Relaxed structures from a DFT study of Cu on Si's site at the Si core of the basal 90° Shockley partial in SiC (P63mc)

They can include metastable forms and reference structures, such as a clean host or a free molecule. Learned potentials proposed many of the starting structures, and made any amorphous part.

The defect in the dipole's cell (C448CuSi447, charge -2, net moment 1 μB), relaxed in r2SCAN:
896
Lattice="19.5304 -20.1947 -1.4829 17.7455 20.1947 1.5496 0 0 12.3107" pbc="T T T"
C 7.01 -2.979 -0.084
Si 5.331 -2.254 -0.101
C 19.099 -17.97 -0.023
Si 20.895 -17.347 -0.028
C 20.983 -15.453 -0.006
C 15.687 -15.423 -0.002
Si 17.458 -14.803 0
Si 22.774 -14.828 -0.001
C 17.5 -12.908 0.018
C 22.815 -12.924 0.023
Si 15.736 -12.275 0.02
Si 21.041 -12.287 0.022
Si 26.389 -12.314 0.045
C 10.431 -10.413 0.026
C 15.738 -10.394 0.035
C 21.052 -10.393 0.039
C 26.399 -10.4 0.05
Si 13.963 -9.777 0.035
Si 19.273 -9.759 0.041
Si 24.619 -9.747 0.047
C 8.648 -7.95 0.005
Si 10.421 -7.357 0.038
C 31.806 -5.313 0.037
Si 6.934 -4.853 -0.033
Si 28.171 -4.567 0.039
C 33.721 -2.804 0.009
C 28.157 -2.612 0.012
Si 31.939 -2.143 0.005
C 13.942 -7.897 0.051
C 19.251 -7.863 0.057
C 24.615 -7.836 0.059
C 29.972 -7.827 0.052
Si 15.698 -7.257 0.059
Si 21.024 -7.229 0.061
Si 26.398 -7.175 0.061
C 10.412 -5.507 0.061
C 15.645 -5.373 0.081
C 20.969 -5.34 0.078
C 26.38 -5.265 0.069
Si 12.14 -4.818 0.082
Si 17.395 -4.725 0.083
Si 22.743 -4.689 0.082
C 12.084 -2.932 0.129
C 17.279 -2.834 0.104
C 22.625 -2.799 0.102
Si 15.486 -2.218 0.117
Si 20.804 -2.183 0.101
Si 26.193 -2.048 0.107
C 15.257 -0.333 0.144
C 20.579 -0.302 0.116
C 25.762 -0.278 0.135
Si 18.781 0.322 0.114
Si 24.062 0.356 0.139
Si 10.321 -2.408 0.155
Si 13.432 0.279 0.193
C 9.897 -0.574 0.451
C 8.309 -0.559 1.1
C 4.435 -2.876 1.45
Si 7.889 -2.392 1.441
C 2.929 -0.319 1.419
C 29.427 -0.16 1.433
Si 4.756 0.292 1.369
C 4.937 2.182 1.433
Si 6.777 2.767 1.439
Si 18.236 -17.334 1.518
C 23.657 -15.473 1.533
C 18.327 -15.441 1.535
Si 14.832 -14.773 1.542
Si 20.107 -14.813 1.537
Si 7.767 -7.352 1.537
C 7.779 -5.494 1.521
C 30.97 -2.741 1.549
Si 2.71 -2.214 1.455
Si 34.657 -2.182 1.54
Si 29.144 -2.041 1.541
C 34.868 -0.289 1.513
Si 36.671 0.333 1.515
Si 31.31 0.408 1.495
C 31.565 2.285 1.527
Si 33.342 2.881 1.532
Si 28.161 3.016 1.539
C 6.821 4.675 1.494
Si 10.429 10.44 1.543
C 15.799 12.311 1.533
C 21.099 12.284 1.534
Si 17.583 12.933 1.53
Si 22.871 12.885 1.535
Si 12.237 12.98 1.533
C 17.642 14.826 1.511
C 22.907 14.764 1.512
Si 14.088 15.492 1.511
Si 19.431 15.452 1.504
C 19.551 17.35 1.475
Si 17.804 17.996 1.48
C 14.862 -12.888 1.557
C 20.152 -12.914 1.557
C 25.489 -12.948 1.576
Si 13.094 -12.269 1.558
Si 18.383 -12.283 1.559
Si 23.712 -12.296 1.567
C 13.091 -10.4 1.572
C 18.389 -10.394 1.576
C 23.725 -10.393 1.581
Si 11.314 -9.807 1.567
Si 16.614 -9.763 1.578
Si 21.942 -9.755 1.581
Si 27.291 -9.746 1.592
C 11.303 -7.942 1.577
C 16.589 -7.873 1.595
C 21.927 -7.854 1.597
C 27.295 -7.824 1.597
Si 13.055 -7.297 1.592
Si 18.354 -7.241 1.599
Si 23.707 -7.208 1.6
Si 29.076 -7.167 1.59
C 13.02 -5.422 1.617
C 18.296 -5.354 1.618
C 23.665 -5.317 1.615
C 29.087 -5.242 1.581
Si 9.542 -4.918 1.601
Si 14.754 -4.751 1.625
Si 20.058 -4.711 1.62
Si 25.447 -4.642 1.619
Si 30.908 -4.646 1.571
C 19.937 -2.821 1.638
C 25.351 -2.761 1.649
Si 18.133 -2.2 1.643
Si 23.506 -2.151 1.645
C 10.511 2.085 1.647
C 15.942 2.202 1.642
C 21.26 2.229 1.628
C 26.473 2.458 1.589
Si 12.307 2.769 1.643
Si 17.71 2.835 1.629
Si 23.014 2.864 1.621
C 12.239 4.672 1.601
C 17.618 4.726 1.603
C 22.928 4.758 1.598
C 28.202 4.886 1.552
Si 8.627 5.287 1.56
Si 14.024 5.331 1.598
Si 19.388 5.362 1.597
Si 24.677 5.422 1.588
Si 29.953 5.458 1.552
C 8.637 7.217 1.554
C 13.993 7.239 1.575
C 19.341 7.258 1.577
C 24.646 7.302 1.575
C 29.964 7.332 1.566
Si 12.206 7.865 1.568
Si 17.563 7.878 1.574
Si 22.875 7.889 1.574
Si 28.183 7.918 1.567
C 12.207 9.777 1.551
C 17.551 9.771 1.555
C 22.857 9.767 1.56
Si 15.777 10.408 1.551
Si 21.091 10.395 1.554
Si 26.399 10.378 1.565
C 9.557 -3.087 1.665
C 14.652 -2.858 1.654
Si 12.87 -2.26 1.677
C 17.923 -0.316 1.655
C 23.232 -0.28 1.68
Si 16.114 0.309 1.673
Si 21.444 0.335 1.658
C 12.578 -0.377 1.759
Cu 26.701 0.473 1.757
Si 10.708 0.185 1.89
Si 7.491 0.206 2.748
C 5.618 -0.36 2.879
Si 20.897 -17.346 3.049
Si 6.934 -4.853 3.045
C 7.01 -2.979 2.993
Si 5.331 -2.254 2.976
C 32.207 -0.255 3.013
Si 2.067 0.32 2.966
Si 34.01 0.351 3.042
C 7.685 2.104 2.968
C 2.239 2.212 2.988
Si 4.053 2.825 2.98
Si 5.93 5.332 3.034
C 20.288 14.808 3.047
Si 22.068 15.421 3.042
Si 16.772 15.468 3.046
C 16.888 17.365 3.023
C 19.101 -17.97 3.053
C 20.984 -15.452 3.072
C 15.693 -15.421 3.077
Si 17.462 -14.801 3.079
Si 22.775 -14.828 3.076
C 17.502 -12.906 3.096
C 22.815 -12.924 3.101
Si 15.738 -12.274 3.098
Si 21.041 -12.287 3.1
Si 26.389 -12.314 3.123
C 10.43 -10.412 3.104
C 15.738 -10.393 3.113
C 21.052 -10.393 3.117
C 26.399 -10.4 3.128
Si 13.964 -9.777 3.114
Si 19.273 -9.759 3.118
Si 24.619 -9.748 3.124
C 8.648 -7.95 3.083
C 13.942 -7.897 3.129
C 19.25 -7.864 3.135
C 24.615 -7.837 3.137
C 29.972 -7.827 3.13
Si 10.421 -7.357 3.115
Si 15.698 -7.257 3.137
Si 21.024 -7.229 3.138
Si 26.399 -7.177 3.139
C 10.412 -5.506 3.139
C 31.808 -5.314 3.109
Si 28.178 -4.577 3.125
C 33.725 -2.807 3.083
C 28.172 -2.632 3.111
Si 31.946 -2.142 3.075
Si 28.741 0.591 3.052
C 34.198 2.241 3.066
C 29.011 2.426 3.086
Si 9.546 2.692 3.138
Si 25.62 2.938 3.12
Si 30.758 2.953 3.078
C 9.529 4.625 3.117
C 14.938 4.71 3.143
C 20.281 4.737 3.139
C 25.553 4.831 3.13
C 30.818 4.829 3.091
Si 11.322 5.297 3.13
Si 16.715 5.352 3.137
Si 22.043 5.374 3.132
Si 27.306 5.461 3.093
C 11.312 7.219 3.109
C 16.673 7.252 3.116
C 21.998 7.266 3.115
C 27.299 7.331 3.105
Si 9.531 7.866 3.094
Si 14.887 7.873 3.111
Si 20.225 7.88 3.113
Si 25.523 7.907 3.111
C 9.537 9.786 3.083
C 14.882 9.772 3.093
C 20.208 9.767 3.096
C 25.512 9.775 3.105
Si 13.105 10.419 3.087
Si 18.44 10.403 3.091
Si 23.74 10.383 3.096
C 13.125 12.329 3.072
C 18.457 12.3 3.071
C 23.739 12.26 3.079
Si 14.917 12.948 3.069
Si 20.233 12.918 3.069
C 14.971 14.844 3.052
C 15.645 -5.373 3.159
C 20.969 -5.341 3.155
C 26.383 -5.268 3.151
Si 12.14 -4.818 3.16
Si 17.395 -4.726 3.161
Si 22.743 -4.69 3.159
C 12.084 -2.932 3.206
C 17.279 -2.834 3.181
C 22.625 -2.802 3.18
Si 10.32 -2.408 3.233
Si 15.486 -2.218 3.194
Si 20.806 -2.186 3.178
Si 26.237 -2.072 3.186
C 15.257 -0.333 3.221
C 20.583 -0.304 3.191
Si 18.783 0.321 3.19
Si 24.139 0.357 3.2
C 13.248 2.171 3.194
C 18.612 2.215 3.17
C 23.896 2.252 3.158
Si 15.025 2.817 3.176
Si 20.373 2.847 3.161
Si 13.432 0.279 3.27
C 25.901 -0.293 3.383
C 9.897 -0.574 3.529
C 8.308 -0.559 4.178
Si 4.756 0.292 4.446
C 4.435 -2.875 4.527
Si 7.889 -2.392 4.519
Si 2.709 -2.214 4.532
C 2.928 -0.318 4.496
C 29.657 -0.198 4.504
C 4.937 2.183 4.51
Si 6.777 2.767 4.516
C 18.002 19.892 4.533
Si 18.243 -17.333 4.597
C 23.657 -15.473 4.611
C 18.331 -15.44 4.614
Si 14.833 -14.775 4.618
Si 20.109 -14.812 4.615
C 14.86 -12.889 4.634
C 20.153 -12.914 4.635
Si 13.092 -12.271 4.636
Si 18.384 -12.282 4.637
Si 23.712 -12.295 4.645
C 13.09 -10.402 4.649
Si 11.314 -9.806 4.645
Si 7.767 -7.351 4.615
C 7.779 -5.494 4.598
C 31.002 -2.762 4.629
Si 34.661 -2.183 4.615
Si 29.207 -2.046 4.613
C 34.872 -0.289 4.584
Si 36.674 0.333 4.589
Si 31.412 0.388 4.566
C 31.592 2.28 4.606
Si 33.356 2.883 4.611
Si 28.161 3.027 4.631
C 6.821 4.675 4.572
C 28.181 4.882 4.636
Si 8.627 5.287 4.638
Si 29.947 5.454 4.632
C 8.637 7.217 4.632
C 29.958 7.327 4.645
Si 12.206 7.865 4.645
Si 28.18 7.92 4.645
C 12.207 9.777 4.628
C 17.551 9.771 4.633
C 22.857 9.767 4.637
Si 10.429 10.44 4.621
Si 15.777 10.408 4.628
Si 21.091 10.395 4.631
Si 26.398 10.379 4.642
C 15.799 12.31 4.61
C 21.099 12.284 4.612
Si 17.583 12.932 4.607
Si 22.871 12.886 4.612
Si 12.238 12.98 4.608
C 17.642 14.825 4.587
C 22.907 14.764 4.59
Si 14.09 15.491 4.587
Si 19.431 15.452 4.581
C 19.551 17.35 4.551
Si 17.804 17.996 4.556
C 25.489 -12.948 4.654
C 18.39 -10.393 4.654
C 23.725 -10.393 4.659
Si 16.614 -9.763 4.656
Si 21.942 -9.755 4.659
Si 27.291 -9.747 4.67
C 11.303 -7.942 4.655
C 16.589 -7.873 4.673
C 21.927 -7.855 4.675
C 27.297 -7.825 4.675
Si 13.055 -7.297 4.67
Si 18.354 -7.241 4.677
Si 23.707 -7.21 4.678
Si 29.079 -7.169 4.67
C 13.019 -5.422 4.695
C 18.296 -5.355 4.696
C 23.663 -5.321 4.693
C 29.094 -5.245 4.663
Si 9.542 -4.918 4.679
Si 14.754 -4.751 4.702
Si 20.058 -4.712 4.697
Si 25.446 -4.651 4.701
Si 30.921 -4.658 4.651
C 9.557 -3.087 4.743
C 14.652 -2.858 4.732
C 19.936 -2.821 4.714
C 25.354 -2.776 4.73
Si 18.132 -2.201 4.719
Si 23.51 -2.153 4.716
C 17.923 -0.316 4.73
C 23.248 -0.276 4.739
Si 16.113 0.309 4.749
Si 21.45 0.336 4.722
C 10.511 2.085 4.724
C 15.942 2.202 4.719
C 21.263 2.228 4.701
C 26.436 2.386 4.7
Si 12.307 2.769 4.721
Si 17.71 2.835 4.705
Si 23.015 2.863 4.689
C 12.239 4.672 4.678
C 17.618 4.726 4.679
C 22.929 4.757 4.673
Si 14.024 5.331 4.676
Si 19.387 5.362 4.673
Si 24.676 5.423 4.66
C 13.993 7.239 4.653
C 19.341 7.257 4.654
C 24.645 7.302 4.653
Si 17.562 7.878 4.651
Si 22.874 7.89 4.651
Si 12.87 -2.26 4.755
C 12.578 -0.377 4.836
Si 26.667 0.523 4.88
Si 10.707 0.186 4.967
Si 7.49 0.206 5.826
C 5.617 -0.36 5.957
Si 2.067 0.321 6.044
Si 28.82 0.543 6
C 7.685 2.104 6.046
C 19.104 -17.97 6.133
Si 20.898 -17.346 6.128
Si 6.934 -4.853 6.123
C 7.01 -2.979 6.071
Si 5.331 -2.254 6.054
C 32.258 -0.262 6.105
Si 34.038 0.349 6.129
C 2.239 2.212 6.066
C 34.21 2.241 6.146
C 29.018 2.406 6.148
Si 4.053 2.825 6.058
Si 30.765 2.945 6.148
Si 5.93 5.332 6.112
C 13.126 12.329 6.149
C 18.457 12.3 6.149
Si 14.917 12.947 6.146
Si 20.233 12.918 6.146
C 14.973 14.842 6.128
C 20.287 14.808 6.124
Si 22.068 15.422 6.12
Si 16.773 15.467 6.123
C 16.891 17.364 6.1
C 20.985 -15.452 6.15
C 15.693 -15.422 6.154
Si 17.462 -14.801 6.156
Si 22.775 -14.828 6.154
C 17.501 -12.906 6.173
C 22.815 -12.923 6.179
Si 15.737 -12.275 6.175
Si 21.042 -12.287 6.178
Si 26.389 -12.315 6.2
C 10.43 -10.412 6.181
C 15.738 -10.394 6.191
C 21.052 -10.393 6.195
C 26.4 -10.401 6.206
Si 13.964 -9.778 6.191
Si 19.273 -9.759 6.196
Si 24.62 -9.748 6.202
C 8.648 -7.949 6.16
C 13.942 -7.898 6.207
C 19.251 -7.864 6.213
C 24.616 -7.835 6.215
C 29.974 -7.829 6.209
Si 10.421 -7.357 6.193
Si 15.698 -7.257 6.214
Si 21.024 -7.229 6.216
Si 26.401 -7.178 6.218
C 10.412 -5.506 6.216
C 15.645 -5.373 6.236
C 20.969 -5.34 6.233
C 26.387 -5.267 6.23
C 31.813 -5.32 6.191
Si 12.14 -4.818 6.238
Si 17.395 -4.726 6.238
Si 22.742 -4.689 6.235
Si 28.179 -4.569 6.198
C 33.739 -2.813 6.162
C 28.174 -2.602 6.177
Si 31.967 -2.146 6.155
C 18.611 2.215 6.245
C 23.871 2.257 6.244
Si 9.546 2.692 6.215
Si 20.371 2.846 6.236
Si 25.579 2.96 6.226
C 9.529 4.625 6.195
C 14.938 4.71 6.22
C 20.28 4.736 6.215
C 25.548 4.833 6.206
C 30.817 4.824 6.166
Si 11.323 5.296 6.208
Si 16.715 5.352 6.214
Si 22.04 5.375 6.207
Si 27.301 5.467 6.177
C 11.312 7.219 6.186
C 16.673 7.252 6.193
C 21.998 7.266 6.192
C 27.296 7.333 6.184
Si 9.532 7.866 6.171
Si 14.887 7.873 6.189
Si 20.224 7.88 6.19
Si 25.52 7.91 6.188
C 9.538 9.786 6.16
C 14.883 9.772 6.17
C 20.208 9.767 6.173
C 25.512 9.776 6.182
Si 13.105 10.418 6.164
Si 18.439 10.403 6.168
Si 23.739 10.384 6.174
C 23.739 12.26 6.156
C 12.084 -2.932 6.284
C 17.278 -2.834 6.258
C 22.623 -2.799 6.252
Si 10.32 -2.408 6.31
Si 15.485 -2.218 6.272
Si 20.803 -2.185 6.253
Si 26.213 -2.065 6.261
C 15.256 -0.333 6.297
C 20.584 -0.303 6.26
Si 13.432 0.279 6.347
Si 18.782 0.321 6.263
Si 24.061 0.36 6.301
C 13.248 2.171 6.272
Si 15.025 2.817 6.253
C 25.836 -0.222 6.397
C 9.897 -0.574 6.607
C 8.308 -0.559 7.256
C 29.661 -0.195 7.549
Si 4.755 0.292 7.525
C 4.434 -2.875 7.605
Si 7.889 -2.392 7.597
Si 2.709 -2.214 7.611
C 2.926 -0.318 7.575
Si 31.421 0.384 7.633
C 4.937 2.183 7.588
Si 6.777 2.767 7.594
C 6.82 4.675 7.649
C 19.552 17.35 7.629
Si 17.805 17.996 7.634
C 18.002 19.892 7.611
Si 18.241 -17.333 7.675
C 23.657 -15.473 7.689
C 18.33 -15.441 7.691
Si 14.831 -14.777 7.695
Si 20.109 -14.813 7.693
C 14.859 -12.891 7.711
C 20.152 -12.914 7.713
C 25.489 -12.948 7.732
Si 13.091 -12.272 7.713
Si 18.383 -12.283 7.715
Si 23.712 -12.295 7.723
C 13.09 -10.402 7.726
C 18.389 -10.394 7.731
C 23.725 -10.392 7.737
Si 11.314 -9.806 7.723
Si 16.614 -9.763 7.733
Si 21.943 -9.754 7.737
Si 27.292 -9.748 7.748
C 11.303 -7.942 7.732
Si 7.767 -7.351 7.693
Si 13.055 -7.297 7.747
Si 29.079 -7.168 7.746
C 7.779 -5.494 7.676
C 29.094 -5.239 7.738
Si 30.923 -4.657 7.727
C 31.005 -2.762 7.704
Si 34.666 -2.184 7.696
Si 29.211 -2.04 7.684
C 34.884 -0.291 7.673
Si 36.679 0.333 7.673
C 31.594 2.277 7.68
Si 33.359 2.882 7.686
Si 28.165 3.018 7.694
C 28.18 4.875 7.708
Si 8.627 5.287 7.715
Si 24.669 5.427 7.741
Si 29.947 5.451 7.707
C 8.637 7.217 7.709
C 13.994 7.239 7.731
C 19.341 7.257 7.731
C 24.643 7.303 7.729
C 29.956 7.325 7.722
Si 12.206 7.865 7.723
Si 17.562 7.878 7.729
Si 22.872 7.89 7.728
Si 28.179 7.921 7.723
C 12.208 9.777 7.706
C 17.551 9.771 7.71
C 22.856 9.767 7.715
Si 10.43 10.439 7.699
Si 15.777 10.408 7.706
Si 21.09 10.395 7.709
Si 26.398 10.38 7.72
C 15.799 12.31 7.688
C 21.099 12.284 7.689
Si 17.582 12.932 7.684
Si 22.871 12.886 7.69
Si 12.24 12.976 7.687
C 17.642 14.825 7.665
C 22.907 14.764 7.667
Si 14.096 15.487 7.666
Si 19.432 15.452 7.659
C 16.589 -7.873 7.75
C 21.928 -7.853 7.752
C 27.298 -7.826 7.753
Si 18.354 -7.241 7.754
Si 23.708 -7.207 7.755
C 13.02 -5.422 7.773
C 18.295 -5.354 7.773
C 23.665 -5.314 7.77
Si 9.542 -4.918 7.756
Si 14.754 -4.751 7.78
Si 20.057 -4.711 7.775
Si 25.448 -4.643 7.773
C 9.557 -3.086 7.821
C 14.652 -2.858 7.809
C 19.935 -2.82 7.791
C 25.35 -2.752 7.8
Si 12.87 -2.26 7.832
Si 18.132 -2.2 7.796
Si 23.491 -2.153 7.797
C 17.921 -0.315 7.805
C 23.21 -0.28 7.828
Si 16.113 0.309 7.825
Si 21.424 0.336 7.806
C 10.511 2.085 7.802
C 15.942 2.202 7.796
C 21.251 2.229 7.781
C 26.432 2.393 7.772
Si 12.308 2.769 7.798
Si 17.71 2.835 7.782
Si 22.996 2.871 7.776
C 12.239 4.672 7.756
C 17.618 4.726 7.757
C 22.923 4.761 7.752
Si 14.025 5.331 7.753
Si 19.387 5.362 7.751
C 12.579 -0.377 7.914
Si 10.708 0.186 8.045
Si 26.639 0.535 7.951
Si 7.491 0.206 8.904
C 5.618 -0.36 9.034
Si 28.822 0.543 9.03
C 7.01 -2.979 9.149
Si 5.331 -2.254 9.132
Si 2.066 0.321 9.125
C 7.685 2.104 9.123
C 2.239 2.212 9.146
Si 4.053 2.825 9.136
C 19.099 -17.97 9.213
Si 20.896 -17.347 9.207
C 20.983 -15.452 9.228
C 15.691 -15.423 9.23
Si 17.46 -14.802 9.232
Si 22.775 -14.828 9.232
C 8.648 -7.95 9.238
Si 6.934 -4.853 9.2
C 33.735 -2.812 9.24
C 28.169 -2.602 9.248
Si 31.962 -2.146 9.234
C 32.245 -0.262 9.187
Si 34.03 0.349 9.209
C 34.208 2.241 9.223
C 29.009 2.399 9.217
Si 30.761 2.941 9.221
C 30.814 4.82 9.241
Si 5.93 5.332 9.19
Si 9.532 7.865 9.249
C 9.538 9.785 9.238
C 14.883 9.772 9.248
Si 13.105 10.417 9.243
Si 18.439 10.403 9.246
C 13.127 12.327 9.228
C 18.456 12.3 9.227
C 23.739 12.26 9.234
Si 14.918 12.946 9.225
Si 20.233 12.918 9.224
C 14.975 14.84 9.208
C 20.287 14.808 9.203
Si 22.068 15.422 9.198
Si 16.775 15.466 9.202
C 16.895 17.363 9.179
C 17.501 -12.907 9.25
C 22.815 -12.924 9.256
Si 15.736 -12.276 9.252
Si 21.041 -12.287 9.255
Si 26.389 -12.315 9.278
C 10.43 -10.412 9.258
C 15.738 -10.394 9.268
C 21.052 -10.393 9.272
C 26.399 -10.4 9.283
Si 13.964 -9.777 9.268
Si 19.273 -9.759 9.274
Si 24.619 -9.747 9.28
C 13.942 -7.897 9.284
C 19.25 -7.864 9.29
C 24.616 -7.835 9.292
C 29.973 -7.828 9.286
Si 10.421 -7.357 9.271
Si 15.698 -7.257 9.292
Si 21.024 -7.229 9.294
Si 26.401 -7.177 9.293
C 10.412 -5.506 9.294
C 15.645 -5.373 9.314
C 20.968 -5.34 9.31
C 26.385 -5.266 9.301
C 31.812 -5.319 9.269
Si 12.14 -4.818 9.315
Si 17.395 -4.725 9.316
Si 22.74 -4.689 9.314
Si 28.177 -4.568 9.274
C 17.279 -2.833 9.336
C 22.618 -2.801 9.333
Si 15.486 -2.217 9.35
Si 20.798 -2.184 9.332
Si 26.211 -2.065 9.343
C 20.567 -0.303 9.342
Si 18.774 0.322 9.343
C 13.248 2.171 9.35
C 18.607 2.215 9.325
C 23.864 2.261 9.318
Si 9.546 2.692 9.293
Si 15.025 2.817 9.331
Si 20.366 2.848 9.318
Si 25.572 2.965 9.309
C 9.529 4.625 9.272
C 14.938 4.71 9.298
C 20.278 4.738 9.294
C 25.545 4.836 9.28
Si 11.323 5.296 9.286
Si 16.716 5.352 9.292
Si 22.038 5.377 9.289
Si 27.3 5.465 9.254
C 11.312 7.219 9.264
C 16.673 7.251 9.271
C 21.997 7.268 9.27
C 27.295 7.331 9.26
Si 14.888 7.872 9.267
Si 20.223 7.881 9.268
Si 25.52 7.911 9.265
C 20.207 9.768 9.251
C 25.512 9.776 9.259
Si 23.739 10.384 9.252
C 12.084 -2.932 9.362
Si 10.321 -2.408 9.388
C 15.258 -0.332 9.376
C 25.828 -0.217 9.441
Si 13.432 0.279 9.425
Si 24.044 0.364 9.378
C 9.897 -0.574 9.684
C 8.309 -0.559 10.333
C 29.614 -0.194 10.619
Si 4.756 0.292 10.602
C 4.435 -2.875 10.683
Si 7.889 -2.392 10.674
Si 2.71 -2.214 10.689
C 2.929 -0.318 10.653
Si 31.387 0.386 10.706
C 4.937 2.183 10.666
Si 6.777 2.767 10.672
C 6.821 4.675 10.727
C 17.642 14.825 10.744
C 22.907 14.764 10.745
Si 14.094 15.488 10.744
Si 19.431 15.452 10.737
C 19.551 17.35 10.708
Si 17.805 17.996 10.714
C 18.001 19.892 10.696
Si 18.234 -17.335 10.754
C 23.657 -15.473 10.767
C 18.326 -15.442 10.769
Si 14.83 -14.777 10.771
Si 20.107 -14.814 10.77
C 14.86 -12.891 10.788
C 20.151 -12.915 10.79
C 25.488 -12.948 10.81
Si 13.093 -12.27 10.79
Si 18.382 -12.283 10.792
Si 23.712 -12.295 10.8
C 13.09 -10.401 10.802
C 18.389 -10.394 10.809
C 23.725 -10.393 10.814
Si 11.314 -9.807 10.8
Si 16.614 -9.763 10.811
Si 21.942 -9.755 10.815
Si 27.291 -9.746 10.825
C 11.303 -7.942 10.81
C 16.589 -7.873 10.828
C 21.927 -7.854 10.83
C 27.296 -7.824 10.83
Si 7.767 -7.352 10.771
Si 13.055 -7.297 10.825
Si 18.354 -7.241 10.832
Si 23.706 -7.209 10.833
Si 29.077 -7.167 10.823
C 7.779 -5.494 10.754
C 23.662 -5.319 10.847
C 29.09 -5.24 10.814
Si 9.542 -4.918 10.834
Si 30.917 -4.655 10.804
Si 25.444 -4.647 10.845
C 30.994 -2.76 10.779
Si 34.657 -2.182 10.776
Si 29.194 -2.044 10.763
C 34.863 -0.289 10.76
Si 36.669 0.333 10.755
C 31.586 2.277 10.754
C 26.422 2.395 10.841
Si 33.352 2.881 10.762
Si 28.156 3.016 10.769
C 12.239 4.672 10.834
C 17.618 4.726 10.836
C 22.923 4.762 10.829
C 28.179 4.873 10.782
Si 8.627 5.287 10.793
Si 14.025 5.331 10.831
Si 19.387 5.362 10.83
Si 24.669 5.431 10.821
Si 29.945 5.45 10.784
C 8.637 7.217 10.787
C 13.994 7.239 10.809
C 19.341 7.258 10.81
C 24.643 7.308 10.804
C 29.956 7.324 10.799
Si 12.206 7.865 10.801
Si 17.562 7.878 10.807
Si 22.872 7.892 10.806
Si 28.18 7.92 10.801
C 12.207 9.777 10.784
C 17.551 9.771 10.789
C 22.856 9.768 10.793
Si 10.429 10.44 10.777
Si 15.777 10.408 10.784
Si 21.09 10.396 10.787
Si 26.398 10.379 10.798
C 15.799 12.31 10.767
C 21.099 12.284 10.767
Si 17.583 12.932 10.763
Si 22.871 12.886 10.768
Si 12.24 12.977 10.765
C 13.02 -5.422 10.85
C 18.296 -5.354 10.851
Si 14.754 -4.751 10.858
Si 20.058 -4.711 10.854
C 9.557 -3.087 10.898
C 14.653 -2.858 10.887
C 19.936 -2.82 10.872
C 25.345 -2.771 10.865
Si 12.87 -2.26 10.91
Si 18.132 -2.199 10.876
Si 23.495 -2.148 10.875
C 17.922 -0.315 10.888
C 23.193 -0.275 10.899
Si 16.113 0.309 10.906
Si 21.42 0.337 10.882
C 10.512 2.085 10.88
C 15.941 2.202 10.875
C 21.251 2.231 10.859
Si 12.308 2.769 10.876
Si 17.709 2.835 10.862
Si 23.001 2.87 10.861
C 12.579 -0.377 10.992
Si 26.583 0.533 11.046
Si 10.708 0.186 11.123
Si 7.491 0.206 11.981
C 5.619 -0.36 12.112
Si 28.734 0.563 12.089
Si 2.067 0.32 12.201
C 7.685 2.104 12.201
C 2.239 2.212 12.222
Si 4.053 2.825 12.214
C 32.179 -0.254 12.282
Si 33.997 0.352 12.296
C 34.194 2.241 12.303
C 29.008 2.403 12.285
Si 30.752 2.945 12.293
C 9.529 4.625 12.35
C 30.815 4.822 12.317
Si 5.93 5.332 12.268
Si 27.304 5.461 12.336
C 11.312 7.219 12.342
C 16.673 7.252 12.349
C 21.998 7.268 12.349
C 27.298 7.331 12.337
Si 9.531 7.866 12.327
Si 14.887 7.873 12.345
Si 20.225 7.88 12.346
Si 25.522 7.907 12.344
C 9.537 9.786 12.316
C 14.883 9.772 12.326
C 20.208 9.767 12.329
C 25.512 9.774 12.337
Si 13.105 10.419 12.321
Si 18.44 10.403 12.324
Si 23.739 10.383 12.33
C 13.125 12.329 12.307
C 18.457 12.3 12.305
C 23.739 12.26 12.312
Si 14.917 12.947 12.303
Si 20.233 12.918 12.302
C 14.972 14.843 12.287
C 20.287 14.808 12.28
Si 22.068 15.421 12.276
Si 16.773 15.468 12.28
C 16.889 17.365 12.258
C 13.248 2.171 12.428
C 18.61 2.215 12.404
C 23.876 2.259 12.396
Si 9.546 2.692 12.371
Si 15.025 2.817 12.41
Si 20.37 2.847 12.398
Si 25.597 2.964 12.402
C 14.938 4.71 12.376
C 20.28 4.737 12.373
C 25.544 4.846 12.351
Si 11.323 5.296 12.363
Si 16.715 5.352 12.37
Si 22.042 5.376 12.368
C 18.002 19.892 13.77
